DFT results

* Fr2MnI4Cl2 in I4/mmm: HSE06 (remark: doubtful: the cell and its end members may not have kept one structure) energy of mixing from Fr2MnCl6 and Fr2MnI6 in the Fm-3m structure 7.794 meV/atom